the splitting of surface-bound SiHCl₃ into adsorbed SiHCl₂ and one chlorine adatom on the silicon-terminated (112) face of tetragonal MoSi₂ precovered with 12.1 oxygen atoms per square nanometer (surface cell area 1.24 nm²) was studied in RPBE//rev-vdW-DF2 (remark: the surface itself rearranges; the layer has a lower arrangement that the search missed; may include a further rebuilding of the surface; the barrier may be too low, as DFT didn't follow the whole path; the reactant is unbound in this method, so this means little), where its activation barrier from the adsorbed reactant equals 1.51 eV.
An O atom (bonded to 3 Ga; 2.45 Å from the defect) (the lower in coupling of 2 such) at an O vacancy holding one H (charge -1; as H on metal; the missing O was bonded to 3 Ga; nearest metals Ga at 1.7 Å, Ga at 1.9 Å, Ga at 2.1 Å, Ga at 3.1 Å and Ga at 3.3 Å) in Ga₂O₃ (amorphous) was studied in LAK on r²SCAN geometries (remark: such values missed their lab check; a learned potential made the glass; metals trap two of the electrons; includes a lasting rearrangement of the glass), where its quadrupole coupling C_Q of ¹⁷O equals 4.98 MHz.
Within harmonic transition-state theory on RPBE//rev-vdW-DF2, the reaction ZrCp2Cl* + AlH3Cl* → ZrHCp2Cl* + AlH2Cl* on Al-terminated D023-ZrAl3(110) (remark: the path may rise further; the barrier may be far too high, as the path may not begin at the reactant's lowest pose; only an estimate, as no saddle converged; further bonds break past the saddle) is found to have a log10 of the forward rate constant in s⁻¹ (200 °C, per site at unit coverages) of 2.3, a log10 of the forward rate constant in s⁻¹ (300 °C, per site at unit coverages) of 4.2, a log10 of the forward rate constant in s⁻¹ (400 °C, per site at unit coverages) of 5.6 and a log10 of the backward rate constant in s⁻¹ (300 °C, per site at unit coverages) of -1.0.
A Si dangling bond (backed by three Si, a centre of the Pb family) near the interface of Si(001)/Si₄O₅N₂ interface (0.9 Å into the Si from interface 1, total charge +1, reaction: Si-H → bare Si + H on a nearby anion) was studied in DFT-r2SCAN (remark: one path at one site in one model; only H's modes are counted; the same calculation in HSE06 missed its lab check), where its zero-point correction to the forward barrier (with hydrogen) equals -0.066 eV, its zero-point correction to the forward barrier (with deuterium) equals -0.047 eV, its zero-point correction to the reverse barrier (with hydrogen) equals -0.189 eV, its zero-point correction to the reverse barrier (with deuterium) equals -0.133 eV, its zero-point correction to the reaction energy (with hydrogen) equals 0.122 eV and its zero-point correction to the reaction energy (with deuterium) equals 0.087 eV.
the reaction Ru(MeCp)2* → Ru(MeCp)* + (MeCp)* on Ru(0001) precovered with 7.5 O per nm² (surface cell area 1.59 nm²) was studied in RPBE//rev-vdW-DF2 (remark: DFT didn't follow the whole path), where its energy of the transition state relative to the gas-phase reactant equals 2.55 eV.
Within DD-r²SCAN, the point defect Al_{As} in cubic AlAs (net spin moment: 1 μB for charge -1, 0 μB for charge -2) (remark: such values missed their lab check) is found to have a vertical emission energy if radiative (electron capture at charge -1) of 0.31 eV, a vertical photoionization energy (electron release from charge -2) of 0.86 eV, a vertical emission energy if radiative (hole capture at charge -2) of 1.48 eV and a vertical photoionization energy (hole release from charge -1) of 2.03 eV.
An In atom (neighbours O at 2.07, 2.13, 2.15, 2.18 and 2.22 Å; nearest metal In at 2.93 Å; 5.6 Å from the defect) at an O vacancy holding one H (charge 0; as H on metal; the missing O was bonded to 3 In; nearest metals In at 1.8 Å, In at 2.3 Å, In at 2.3 Å, Zn at 3.1 Å and In at 3.5 Å) in a-InZnO (In:Zn = 2:1) was studied in LAK on r²SCAN geometries (remark: not checked against measurements; a learned potential made the glass; it may ionize in a larger cell; the isotropic part lacks core polarization; this form is never the stable one in HSE06), where its isotropic ¹¹⁵In hyperfine coupling equals 40.2 MHz, its principal ¹¹⁵In hyperfine value (smallest in size) equals 38.6 MHz, its principal ¹¹⁵In hyperfine value (middle in size) equals 38.8 MHz and its principal ¹¹⁵In hyperfine value (largest in size) equals 43.1 MHz.
Within ωB97X-D3(BJ), gaseous Y(NHMe)3⁺ (doublet, cation of: tris(methylamido)yttrium) is found to have a Hirshfeld charge on the Y atom of 0.96 e, a least positive Hirshfeld charge on one methylamido ligand of -0.15 e, a most positive Hirshfeld charge on one methylamido ligand of 0.32 e, a Hirshfeld spin population on the Y atom of 0.02, a lowest Hirshfeld spin population on one methylamido ligand of 0.00 and a highest Hirshfeld spin population on one methylamido ligand of 0.95.
Within DFT-r2SCAN, wurtzite AlN containing 8.33 at.% yttrium relative to total cations ((0001) layer under equibiaxial strain of -2%, one Al₄₄Y₄N₄₈ special quasi-random cell, domain-wall-free polarity inversion through the h-BN-like layered structure) (remark: the same calculation in r2SCAN+rVV10 missed its lab check; real films switch at far lower fields) is found to have an intrinsic coercive field from the path's steepest slope (forward) of 45.2 MV/cm and an intrinsic coercive field from the path's steepest slope (backward) of 45.2 MV/cm.
An ordered monolayer of the amine C4H11N (R-NH2 → RNH2*, R = butyl) on bare Ir(111) (3.93 molecules per nm², 1 per cell) was studied in r²SCAN+rVV10 on rev-vdW-DF2 geometries (remark: this kind of calculation missed its lab check; such changes were mostly too negative), where its change in work function on coating equals -3.13 eV.
Within r²SCAN with a full core hole, an O atom (of a hydroxyl; neighbours Zn at 2.01 Å (which has 4 O), Zn at 2.01 Å (4 O), Ga at 2.03 Å (5 O); H at 0.997 Å; 1.0 Å from the defect) at interstitial H (charge +1; as a hydroxyl; nearest metals Zn at 2.3 Å, Zn at 2.4 Å, Ga at 2.5 Å, Zn at 2.6 Å and Ga at 2.7 Å) in a-In–Ga–Zn–O with cation ratio In:Ga:Zn = 1:3:6 (convolved with a 1 eV broadening function, energies calibrated on the observed peak of ZnO) (remark: such values missed their lab check; a learned potential made the glass) is found to have an onset of the O K-edge absorption (where the cross-section reaches 0.25 Mb) of 533.90 eV, a centroid of the O K-edge absorption (over 528 to 548 eV) of 539.87 eV, a peak energy of the O K-edge absorption (1st of 2 peaks) of 536.9 eV and a peak energy of the O K-edge absorption (2nd of 2 peaks) of 539.4 eV.
Within DD-PBE0 on HSE06 geometries, a nearest-neighbor V_{Ge}–As_{Ge} pair in alpha-Ge (at the measured lattice, charge 0, spin 1/2, about Cs symmetry, nucleus: Ge with 3 Ge at 2.47 to 2.48 Å, with the most spin) (remark: probably depends on the cell's size; sensitive to the k-mesh; rough, as it's sensitive to the k-mesh; the isotropic part lacks core polarization) is found to have an isotropic ⁷³Ge hyperfine coupling a of -135 MHz and an axial ⁷³Ge hyperfine coupling b (A∥ = a + 2b) of -10.7 MHz.
Within PBEsol ΔSCF on HSE06 geometries, a C atom (bonded to 4 Si at 1.79 to 1.86 Å; 2.8 Å from the defect's centre; 1.6 Å into the 4H-SiC from the interface at the Si face (0001) of 4H-SiC) at interstitial H (charge 0; spin moment 1 μB; 1.2 Å into the amorphous SiO2 from the interface at the Si face (0001) of 4H-SiC) in a stack of 4H-SiC with SiO₂ films on its polar faces (remark: atoms' shifts narrowly missed their lab check; one small model of the interface; the mean of any spin-split line) is found to have a core-level C 1s binding-energy shift (relative to the mean line inside the 4H-SiC without the defect) of -0.67 eV.
Within rev-vdW-DF2//r²SCAN+rVV10, the reaction Al(OiPr)2* + F* → Al vacancy + AlF(OiPr)2(g) at a top Al atom (originally bonded to 3 F and 3 O) on fluorinated α-Al2O3(0001), with 10.2 F per nm² (in a rebuilt form of the surface, 1.37 nm² cell) (remark: not checked against measurements; the surface has many rebuilt forms, and lower ones may exist) is found to have a desorption energy of the etch product of 6.06 eV.
the gas-phase protolysis Pt(CH3)3Cp + HBr → Pt(CH3)3Br + CpH was studied in ωB97X-D3(BJ), where its Pt-C distance (reacting bond in the first reactant) equals 2.32 Å, its Pt-C Mayer bond order (reacting bond in the first reactant) equals 1.37, its Hirshfeld charge on the Pt in the first reactant equals 0.49 e, its H-Br distance (reacting bond in the second reactant) equals 1.42 Å and its H-Br Mayer bond order (reacting bond in the second reactant) equals 0.99.
Within r²SCAN on r²SCAN+rVV10 geometries, an N atom (in C12H29N3Ta; bonded to 2 C and Ta, and to Zr of the surface) of the adsorbed product of the step O-H* + Ta(NtBu)(NEt2)3 → O-Ta(NtBu)(NEt2)2* + HNEt2 on hydroxylated (001) surface of monoclinic ZrO₂ with 7.5 bridging OH groups per nm² (0.93 nm⁻² coverage) (remark: the product may have lower forms) is found to have a Bader charge of N (ground state) of -1.27 e, a Bader charge of N (with the core hole, counting its charge) of -1.19 e and an adsorbate's gain of Bader electrons with the core hole (which overstates the charge transfer) of 0.21.
Within r²SCAN+rVV10, the etch step (*Si)2(*SiH)SiF + HF(g) + H2O(g) → (*Si)2SiF2 + *SiH2 + H2O(g) (HF breaking the Si-Si dimer bond, with H2O as the proton's relay; biaxially strained by +2%) on Si(100)-(2×1), with one H on each dimer atom (1.23 nm² cell) (remark: this method missed its lab check on barriers; a higher saddle may lie on the way; the saddle covers only part of the step) is found to have an activation barrier (from the adsorbed state) of 1.05 eV.
Sn on Si's site next to Sn on Si's site in α-quartz SiO2 (space group P3221) (charge -1, spin 1/2, about C1 symmetry, nucleus: O with 1 Si at 1.59 Å and 1 Sn at 1.95 Å, 3.04 Å from the atom with the most spin) was studied in r²SCAN on HSE06 geometries (remark: a lower, rearranged state exists), where its quadrupole coupling eQVzz/h of ¹⁷O equals -4.69 MHz and its net spin on the atom (in its Voronoi cell) equals 0.013 electrons.
the reaction [Pt(OH)₄(H₂O)₂] + C₅H₈O₂ ⇌ [Pt(C₅H₇O₂)(OH)₃(H₂O)₂] + H₂O in aqueous solution (ligand, in any protonation state: acetylacetonate) was studied in r²SCAN-D4/SMD//B3LYP-D4 with no outer waters (remark: not checked against measurements, and ωB97M-V/SMD's mean absolute error on binding constants is 9.3 log units), where its log10 of the equilibrium constant at 25 °C equals 7.8.
Within DFT-PBEsol, C grain boundary diffusion along the Σ9 (221)[11̄0] symmetric tilt boundary in fcc Au (remark: the same calculation in r2SCAN missed its lab check) is found to have an activation energy including any defect formation (along [1-10]) of 0.41 eV, an activation energy including any defect formation (along [11-4]) of 0.77 eV, an activation energy in the easiest direction minus the bulk's of -0.11 eV and an activation energy in the easiest direction minus the bulk's, plus the segregation energy of -0.84 eV.
Within RPBE//r²SCAN+rVV10, the etch step SF4(g) → F (on 2 Zn) + SF3 (on 1 O) (SF4 breaking its S-F bond) on adsorbate-free wurtzite-type ZnO(101̄0) (1.34 nm² surface cell) (remark: not checked against measurements; a barrierless path may exist; the path starts from an adduct; the saddle covers only a later part of the step; the saddle covers only part of the step) is found to have a reverse barrier of 0.06 eV.
Within r²SCAN-D4//ωB97X-D3(BJ), the gas-phase dissociation BH(tBu)2 → BH(tBu) + tBu (remark: not checked against measurements) is found to have a bond dissociation energy at 0 K of 3.55 eV.
Within optB88-vdW//rev-vdW-DF2, CH₃CH(CH₂)NCHCNC(CH₃)CH₃ adsorbed on CoSi₂(110) exposing both Co and Si atoms (remark: the same calculation in rev-vdW-DF2 missed its lab check) is found to have a formation energy (against CH4(g), NH3(g) and H2(g)) of 6.65 eV.
Within HSE06 on r²SCAN+rVV10 geometries, the SnS₂ monolayer supported on a polar α-In₂Se₃-like Ga₂Se₃ monolayer (1×1 top layer, 1×1 polar bottom layer strained to fit, its intrinsic dipole pointing to SnS₂ above its fourfold side) (remark: not checked against measurements; rough, as the gap is nearly or fully closed) is found to have a calculated band gap of 0.00 eV.
A nearest-neighbor Hᵢ–V_{Si} pair in zinc-blende Si₀.₅Ge₀.₅ (space group F4̄3m) (alloy with ordered site occupancy, spin-only moment 2 μ_B at charge state -1, 1 μ_B at charge state -2) was studied in HSE06 + one-dimensional multiphonon theory (remark: the spin is unsure; from an extrapolated curve; such values missed their lab check badly, and real capture can be far faster), where its direct multiphonon capture cross-section at 300 K (electron capture at charge -1) equals 1.3e-16 cm², its direct multiphonon capture cross-section at 150 K (electron capture at charge -1) equals 4.8e-17 cm², its direct multiphonon capture cross-section at 450 K (electron capture at charge -1) equals 1.9e-16 cm², its direct multiphonon capture coefficient at 300 K (electron capture at charge -1) equals 2.7e-09 cm³/s and its activation energy of the capture cross-section near 300 K (electron capture at charge -1) equals 0.03 eV.
Within DFT-r2SCAN, an O vacancy with added H and F near the interface of monoclinic HfO2(001) on amorphous SiO2 (0.2 Å into the monoclinic HfO2 from interface 1) (remark: one site in one model; includes a wider rearrangement of the stack; the same calculation in HSE06 missed its lab check) is found to have a transition level above valence band of monoclinic HfO2 (+2/0) of 2.43 eV.
Tungsten diffusing interstitially in cubic RuSi (space group Pm3̄m) was studied in RPBE on r²SCAN geometries (remark: not checked against measurements), where its migration barrier (in all three dimensions) equals 1.33 eV, its solution energy at the highest saddle (against bulk W) equals 8.92 eV, its energy of the true interstitial above the lowest form, where it takes a host atom's site equals 0.89 eV and its migration barrier as a true interstitial, never resting on a host atom's site equals 0.46 eV.
Within DFT-HSE06, the point defect Br_{O} in bixbyite In₂O₃ (charge +2, spin 1/2, about C1 symmetry, nucleus: Br with 1 O at 2.36 Å and 4 In at 2.48 to 2.97 Å, part of the defect, 2.36 Å from the atom with the most spin) (remark: the isotropic part lacks core polarization) is found to have an isotropic ⁷⁹Br hyperfine coupling a of 407 MHz and an axial ⁷⁹Br hyperfine coupling b (A∥ = a + 2b) of 210 MHz.
Within r²SCAN molecular dynamics, one impact of a neutral 75 eV Ar atom on bare Mo(110) (incident along the normal, on a line that passes 0.87 Å from Mo at the top and 0.84 Å from Mo 2.1 Å below the top, slab at 0 K, depths below the host's highest atom, negative above it) (remark: one trajectory, not a mean) is found to have a distance from the projectile to its nearest atom (at 23.5 fs) of 1.77 Å, a distance from the projectile to its nearest atom (at 41 fs) of 1.83 Å, a distance from the projectile to its nearest atom (at 99.6 fs) of 3.16 Å, a distance from the projectile to its nearest atom (at 159.3 fs) of 3.89 Å and a distance from the projectile to its nearest atom (at 197.3 fs) of 4.45 Å.
a shorted capacitor of polar (Pca21) Hf0.5Zr0.5O2 (001) between RuAl(110) electrodes (8 cation planes thick, ordered alloy, CsCl-type RuAl strained to fit the film, abrupt single-domain model, polarization counted from cubic fluorite, with 1/2 O removed for each outermost cation at its top interface, polarized away from the top interface, at the interface that the polarization points toward) was studied in r²SCAN+rVV10 (remark: not checked against measurements; the film reconstructed here), where its areal density of contacts from the film's Zr to the electrode's Ru equals 7.6 per nm², its shortest length of contacts from the film's Zr to the electrode's Ru equals 2.50 Å, its mean length of contacts from the film's Zr to the electrode's Ru equals 3.06 Å, its areal density of contacts from the film's Hf to the electrode's Ru equals 6.3 per nm², its shortest length of contacts from the film's Hf to the electrode's Ru equals 2.59 Å and its mean length of contacts from the film's Hf to the electrode's Ru equals 2.97 Å.
Within HSE06 on r²SCAN geometries, an O atom (bonded to 1 In, 1 Ga and 2 Zn; to 2 In, 1 Ga and 1 Zn without the defect; 3.39 Å from the defect) at an O vacancy (charge 0; the missing O was bonded to 2 In and 2 Zn; nearest metals In at 1.9 Å, In at 1.9 Å, Zn at 2.2 Å, Zn at 2.3 Å and Ga at 3.4 Å) in amorphous InGaZnO4 (cooled at 3 K/ps) (remark: such values missed their lab check; a learned potential made the glass) is found to have a quadrupole coupling C_Q of ¹⁷O of -3.54 MHz.
Within r²SCAN+rVV10, a surface Ni atom (bonded to 5 Si, and to B of the adsorbate; 0.1 Å below the adsorbate-free surface's top heavy atom) beside intact adsorbed BH3 on bare NiSi(010), in the setting Pnma, whose b is the shortest axis (coverage 0.89 per nm²) (remark: the thin slab distorts; the surface is metastable, as it has a lower form) is found to have a shortest bond length Ni-Si of 2.28 Å, a longest bond length Ni-Si of 2.68 Å and a bond length Ni-B (to the adsorbate) of 2.20 Å.